First-principles data

NiAl$_{3}$ (nickel trialuminide) [P6$_{3}$/mmc, #194] by PBEsol+DMFT -> largest lasting moment of a d shell in the paramagnet 0.042 μB, largest instantaneous moment of a d shell 0.968 μB, mass enhancement of the quasiparticles 1.059
Co3N [P6322], no spin by WC (remark: doubtful: it includes the strain energy of another functional's geometry) -> energy relative to the ferromagnetic start 12.89 meV per Co atom